{"formula": "[Ta(O2)3(H2O)2]- (solvent: water)", "case": "dodecahedral, singlet, ligand bound by 6 O; ligand, in any protonation state: peroxide", "xc": "B3LYP-D4/C-PCM with 12 explicit outer waters", "average distance between Ta and the ligand's coordinating O [angstrom]": 2.020, "average tantalum–water bond length [angstrom]": 2.221, "number of H-bonds donated by the solute to the outer waters": 4, "number of hydrogen bonds donated to the solute by outer-shell water molecules": 7}
{"formula": "gas-phase reaction between WO2Cl2 and HCHO yielding the addition product W(HCOO)(OH)Cl2", "xc": "transition-state theory with Eckart tunneling on ωB97M-V//ωB97X-D3(BJ)", "remark": "not checked against measurements; needs a change of spin, so may be far slower; may be far slower at low pressure; a path in another spin may be far faster; strong spin-orbit coupling is left out", "decadic logarithm of the fraction of reactive collisions for the singlet pathway in the infinite-pressure limit at 100 °C": -34.6, "decadic logarithm of the fraction of reactive collisions for the singlet pathway in the infinite-pressure limit at 200 °C": -29.1, "decadic logarithm of the fraction of reactive collisions for the singlet pathway in the infinite-pressure limit at 300 °C": -25.2, "decadic logarithm of the fraction of reactive collisions for the singlet pathway in the infinite-pressure limit at 400 °C": -22.4}
{"formula": "amorphous multicomponent oxide with In, Ga and Zn cations in a mole ratio of 1:2:1", "case": "O atom (bonded to 2 Ga and 1 Zn; 2.76 Å from the defect) at interstitial H (charge +1; as a hydroxyl; nearest metals Ga at 2.4 Å, Zn at 2.7 Å, In at 2.7 Å, Ga at 2.8 Å and In at 3.0 Å)", "xc": "HSE06 on r2SCAN geometries", "remark": "such values missed their lab check; a learned potential made the glass", "¹⁷O quadrupole coupling constant (C_Q) [MHz]": 6.10}
{"formula": "reaction Ni(tmeda)Cl2* + Al(N(CH3)2)2* → Ni(tmeda)Cl* + Al(N(CH3)2)2Cl* on Al/Ni-terminated NiAl(110)", "case": "tmeda: tetramethylethylenediamine", "xc": "harmonic transition-state theory on RPBE//rev-vdW-DF2", "remark": "no saddle was found on the path", "lg(k_f/s⁻¹) at 200 °C, site-normalised, unit coverages": 9.4, "lg(k_f/s⁻¹) at 300 °C, site-normalised, unit coverages": 10.2, "lg(k_f/s⁻¹) at 400 °C, site-normalised, unit coverages": 10.8, "base-10 logarithm of the per-site reverse rate constant in s⁻¹ at 300 °C and unit coverages": 0.2}
{"formula": "(2×1)-reconstructed Si(100) carrying one H on every dimer atom", "case": "etch step (*Si)2SiCl2 + HCl(g) → (*Si)SiCl3 + *SiH (HCl breaking the Si-Si back bond; once the site has reacted with 1 HCl), lateral cell area of 1.18 nm²", "xc": "r2SCAN+rVV10", "zero-point correction to the adsorption energy before reaction [eV]": 0.03}
{"formula": "Ru at an Ta site in a-Ta36Si14N50", "case": "averaged over the different sites", "xc": "PBEsol on r2SCAN geometries", "remark": "not checked against measurements; a learned potential made the glass; only 1 site gave a value", "E_sub with μ_Ru and μ_Ta set to the bulk elements [eV]": 0.97}
{"formula": "wurtzite AlN co-doped with Ca (16.7% of cation sites) and V (8.33% of cation sites)", "case": "cell relaxed to zero stress, single Al36Ca8V4N48 SQS, lowest-energy polarization inversion path found with no imposed uniformity, 48 f.u.", "xc": "r2SCAN+rVV10", "volume per cation site (TS) [Å³]": 23.18, "lattice parameter ratio c/a of the transition-state structure": 1.583, "theoretical bandgap energy (at the transition state) [eV]": 0.80}
{"formula": "H atom loss from gaseous FeH(CO)2 to form Fe(CO)2", "xc": "PBE0-D3(BJ)//ωB97X-D3(BJ)", "remark": "not checked against measurements; the double hybrid and the other functionals disagree; a ground state's spin is unsure", "bond cleavage energy at 0 K [eV]": 2.39}